First-principles data

When a C–C defect pair (C_{Si}–C_{O}) in low quartz (SiO2) (charge +1, spin 1/2, about C1 symmetry, nucleus: C with 2 O at 1.28 Å and 1 C at 1.45 Å, part of the defect, 1.45 Å from the atom with the most spin) is calculated with PBEsol on HSE06 geometries, the ¹³C isotropic hyperfine parameter a_iso is -11.7 MHz, the ¹³C anisotropic hyperfine parameter b (A∥ = a + 2b) is 10.3 MHz and the net spin within the atom's Voronoi cell is 0.112 electrons.

We ran LAK on r2SCAN geometries on an O atom (of a hydroxyl; neighbours Zn at 2.02 Å (which has 4 O), In at 2.30 Å (5 O), In at 2.55 Å (6 O); H at 0.975 Å; 0.97 Å from the defect) at interstitial H (charge -1; as a hydroxyl; nearest metals Zn at 2.6 Å, In at 2.6 Å, Zn at 3.0 Å, In at 3.0 Å and In at 3.2 Å) in amorphous indium gallium zinc oxide with an atomic ratio of In:Ga:Zn = 5:1:3 (remark: such values missed their lab check; a learned potential made the glass; it may ionize in a larger cell; metals trap two of the electrons, and in HSE06 such forms are almost never as stable as charge +1; includes a lasting rearrangement of the glass) and found that its ¹⁷O NMR quadrupolar coupling parameter C_Q is -6.12 MHz and its η (EFG) is 0.32.

When the reaction Ru(chd)(CO)3 → C9H7O3Ru* + H* (by C-H scission; Ru(chd)(CO)3 = tricarbonyl(1,3-cyclohexadiene)ruthenium) at a full inhibitor layer of acetic acid (bound by AcOH → C2H3O2* + ½ H2; 7.6 per nm²) on bare Ru(0001) (1.57 nm² cell, gas at 10 Pa) is calculated with transition-state theory on r2SCAN+rVV10 (remark: not checked against measurements; a surface atom is drawn up, over an unknown barrier; from a constrained structure, not a true saddle; the final products' energy is unknown; the inhibitors move aside, over an unknown barrier; with estimated vibrations), the log10 of the net rate per site in s⁻¹ at 150 °C, ignoring competing reactions is -67.8, the log10 of the net rate per site in s⁻¹ at 250 °C, ignoring competing reactions is -55.6 and the log10 of the net rate per site in s⁻¹ at 350 °C, ignoring competing reactions is -47.3.

When the aqueous cleavage of the Si-Si bond of Si(OH)3-SiH3 (a cluster model of silicon) by OH⁻ (2 further explicit waters, etchant at 1 mol/L, associative path) is calculated with PBE0-D3(BJ)/SMD//B3LYP-D4 (remark: this method missed its lab check; the change with temperature is unreliable), the log10 of the pseudo-first-order Eyring rate constant per bond in s⁻¹ at 80 °C and 1 mol/L etchant is 4.9.

When an O atom (bonded to 2 Ga and 1 Zn at 1.82 to 1.94 Å) in underdense amorphous InGaZnO4 of density 5.24 g/cm³ (defect-free quenched configuration #7) is calculated with DFT (r2SCAN) (remark: such values missed their lab check; a learned potential made the glass), the ¹⁷O NMR quadrupolar coupling parameter C_Q is 5.19 MHz and the η (EFG) is 0.72.

We ran CCSD(T)//ωB97X-D3(BJ) on the gas-phase dissociative ionization e⁻ + PFCl → PF + Cl⁺ + 2 e⁻ (remark: not checked against measurements) and found that its thermochemical threshold Eth(0 K) is 16.31 eV.

We ran hybrid DFT (HSE06) on a vacancy–B defect pair (V_{Ga}–B_{Ga}) in hexagonal GaN (charge 0, spin 3/2, about C1 symmetry, nucleus: B with 4 N at 1.60 to 1.66 Å, part of the defect, 1.6 Å from the atom with the most spin) and found that its nuclear quadrupole coupling constant of ¹¹B is -0.21 MHz, its quadrupole asymmetry parameter is 0.43, its net spin within the atom's Voronoi cell is -0.012 electrons, its s-projected spin magnetization within the atom's PAW sphere is -0.005 electrons and its local p-channel spin population (PAW-sphere projection) is -0.015 electrons.

We ran detailed balance with unit sticking on optB88-vdW//rev-vdW-DF2 on HF adsorbed on Al/Rh-terminated RhAl(110) (remark: the same calculation in rev-vdW-DF2 missed its lab check on binding energies) and found that its log10 of the desorption rate constant in s⁻¹ at 200 °C is 11.2, its log10 of the desorption rate constant in s⁻¹ at 300 °C is 11.5 and its log10 of the desorption rate constant in s⁻¹ at 400 °C is 11.8.

When the reaction MoHF5(g) + e⁻ → MoF5(g) + H⁻(g) is calculated with PBE0-D3(BJ)//ωB97X-D3(BJ) (remark: not checked against measurements), the thermochemical threshold Eth(0 K) is 0.49 eV.

We ran PBE0-D3(BJ)/SMD//B3LYP-D4 on bond-breaking attack by aqueous HF, with H3PO4 present, on the Si–O bond of the low-k SiOCH model cluster Si(CH3)3–OSiH3 (3 additional explicit water molecules, 1 M preassociated etchant, direct pathway without adduct formation) (remark: this method missed its lab check; the change with temperature is unreliable) and found that its log10 k (Eyring, per bond, k in s⁻¹, 80 °C, 1 M preassociated etchant) is -3.6 and its log10 k (Eyring, per bond, k in s⁻¹, 160 °C, 1 M preassociated etchant) is -2.5.

We ran r2SCAN+rVV10 on rev-vdW-DF2 geometries on an ordered monolayer of the alkene C14H12 (Si-H* + R-CH=CH2 → Si-CH2CH2R*, R = biphenyl-4-yl) on H/Si(111) (1 ML, on-top sites) (molecules packed at 5.21 per nm², 2 to a cell) (remark: this kind of calculation missed its lab check; such changes were mostly too negative) and found that its coating-induced vacuum level shift without band bending is -0.67 eV.

When AlEt3 adsorbed on TiN(111), with a full layer of NH in the places of the next N (1.08 intact molecules per nm²) is calculated with rev-vdW-DF2 (remark: an idealized termination), the length of the shortest adsorbate-to-surface Al-N bond is 2.08 Å.

When MoO adsorbed on Mo(111) is calculated with rev-vdW-DF2, the shortest bond from adsorbate Mo to surface Mo is 2.49 Å, the d(O_ads–Mo_surf), shortest is 1.93 Å and the Mo–O bond distance in the adsorbate is 1.94 Å.

We ran RPBE//rev-vdW-DF2 on the reaction Ni(Me-amd)* → Ni* + Me-amd* on Al/Ni-terminated NiAl(110) precovered with 4.3 CN per nm² (0.94 nm² cell, Me-amd: N,N'-dimethylacetamidinate) (remark: the saddle has no imaginary mode on a rigid slab; the layer rearranges into a higher form than its reference, and a lower one may exist; the search may have missed a lower arrangement of the layer) and found that its TS energy shift, covered minus clean surface, gas-referenced is -1.06 eV.

When Cl atom loss from gaseous InOCl to form InO is calculated with ωB97M-V//ωB97X-D3(BJ) (remark: not checked against measurements), the bond strength (BDE, 0 K) is 3.10 eV.

We ran DFT (r2SCAN) on a single H substituting for one O in amorphous Ga–Zn oxide of composition Ga:Zn = 2:1 (charge: 0, H–Zn bond: 1.66 Å, H–Ga bond: 1.83 Å, nearest O to H: 2.40 Å) (remark: a learned potential made the glass) and found that its Bader atomic charge of H is -0.47 e.

We ran ωB97M-V/SMD//B3LYP-D4 on Ge–O bond cleavage in Ge(OH)2F-OGe(OH)3 (a cluster model of GeO2) by HCl in aqueous solution (microsolvated by 3 additional H2O, c(preassociated etchant) = 1 mol/L, associative path) (remark: this method missed its lab check) and found that its Gibbs energy of activation at 25 °C taken as the largest increase from the reactants or any preceding minimum is 25.6 kJ mol⁻¹ and its log10 k (Eyring, per bond, k in s⁻¹, 25 °C, 1 M preassociated etchant) is 8.3.

We ran binary-encounter-Bethe (BEB) theory on Hartree-Fock orbitals with an ωB97M-V threshold on gaseous AlCl2(OiPr) (name: dichloro(isopropoxo)aluminium) (remark: not checked against measurements) and found that its total electron-impact ionization cross section at 12 eV is 0.131 Å², its total electron-impact ionization cross section at 15 eV is 1.39 Å², its total electron-impact ionization cross section at 20 eV is 5.36 Å², its total electron-impact ionization cross section at 30 eV is 11.2 Å², its total electron-impact ionization cross section at 50 eV is 16.1 Å² and its total electron-impact ionization cross section at 70 eV is 17.3 Å².

We ran ωB97M-V/C-PCM//B3LYP-D4 on the Si-O hydrolysis step in acidic wet etching of SiO2 (modeled by the Si(OH)3-OSi(OH)3 cluster) with aqueous H3O⁺ (1 further explicit water, etchant at 1 mol/L, associative path) (remark: this method missed its lab check; the change with temperature is unreliable; with so few waters the separated reactants lie too high, so the etchant seems too reactive) and found that its log10 of the pseudo-first-order Eyring rate constant per bond in s⁻¹ at 80 °C and 1 mol/L etchant is 0.7 and its log10 of the pseudo-first-order Eyring rate constant per bond in s⁻¹ at 160 °C and 1 mol/L etchant is 1.6.

When gaseous GaMeCl2⁻ (doublet, anion of: dichloro(methyl)gallium) is calculated with ωB97X-D3(BJ), the distance between Ga and C is 2.013 Å, the distance between the central Ga atom and a coordinating Cl atom is 2.289 Å, the θ_min(C–Ga–Cl) is 106 °, the widest C–Ga–Cl angle is 107 ° and the ∠Cl–Ga–Cl is 106 °.

When Re replacing Ga in β-Ga2O3 (4i lattice site, nearest-neighbour shell of 6 O atoms, mean separation 2.00 Å) is calculated with G0W0@r2SCAN + r2SCAN relaxation energies (remark: spin-orbit coupling matters here, and is left out; less sure for a partly filled d or f shell; an unsure finite-size correction; the carriers may be the host's own; a charge may not be stable; the host's gap may be too narrow; not converged with the cell's size; not checked against measurements), the (4+/3+) CTL above the VBM is 0.45 eV.

When a lone Cl adatom on otherwise adsorbate-free α-Al2O3(0001) is calculated with DFT-PBEsol (remark: the same calculation in r2SCAN+rVV10 missed its lab check on barriers), the lowest-barrier direction's hop activation energy is 1.115 eV.

We ran optB88-vdW//rev-vdW-DF2 on Mo(N(CH3)2)4 adsorbed on Si-terminated tetragonal MoSi2(112) (remark: the same calculation in rev-vdW-DF2 missed its lab check; some starts fell apart, so it may be short-lived) and found that its chemisorption or physisorption energy (negative if bound) is -1.84 eV and its formation energy w.r.t. Mo(s) + CH4(g) + NH3(g) + H2(g) is 6.99 eV.

We ran ωB97M-V//ωB97X-D3(BJ) on the gas-phase dissociative electron attachment e⁻ + C2F5CN → CF2CF2CN + F⁻ (parent molecule: pentafluoropropionitrile) (remark: not checked against measurements) and found that its thermochemical threshold Eth(0 K) is 2.01 eV.